compound & space group & system & functional & remark & result \\
\hline
MoSSe & - & freestanding sheet, bilayer, 0° twist, S atop Mo & SevenNet-l3i5+D3(BJ) (machine-learned potential) & - & interlayer binding energy of the bilayer 0.512 J/m2 \\
Al2TeSe & - & sheet, two layers, turned 180°, Se over Te & PET-OMat-S+D3(BJ) (machine-learned potential) & - & interlayer binding energy of the bilayer 0.185 J/m2 \\
MoWB4 & P-3m1 & 4 + 4 superlattice & DFT-r2SCAN & doubtful: it includes the strain energy of another functional's geometry & ΔE$_f$ -0.38 eV atom⁻¹ \\
TaInSeS & Pmm2 & superlattice, 3/3 stacking & MACE-MPA-0 (machine-learned potential) & - & ΔE$_f$ -0.77 eV atom⁻¹ \\
cobalt diiodide & - & freestanding sheet, 2L, parallel orientation, I eclipsing I & rev-vdW-DF2 & - & total magnetic moment per atom 0.33 μB per atom \\
AlInGa2N2As2 & Pm & 1 + 1 superlattice & MACE-MPA-0 (machine-learned potential) & - & polycrystalline shear modulus in the Voigt-Reuss-Hill approximation 32.94 GPa; Young's modulus (Voigt–Reuss–Hill average) 86.29 GPa \\
ZrTi$_2$VSi$_4$ & Pmmm & - & PET-OMAD-S (machine-learned potential) & - & bulk modulus K 136 GPa \\
TiMoN2 & P-6m2 & - & DFT-PBE & - & average DOS within approximately ±0.4 eV of the Fermi level 0.496 states/eV per atom \\
HfZrTa2Se8 & P2/m & - & r²SCAN+D3(BJ) & - & average volume per atom 23.5 Å³ per atom \\
SrLaPd4Ge4 & P4/mmm & 1 + 1 superlattice & LAK & - & average DOS within approximately ±0.4 eV of the Fermi level 0.547 states/eV per atom \\
Zr$_3$CN & R-3 & - & DFT-PBEsol & - & calculated bandgap 0.00 eV \\
gallium(II) selenide & - & freestanding sheet & HSE06@PBE & - & calculated direct band gap 2.937 eV \\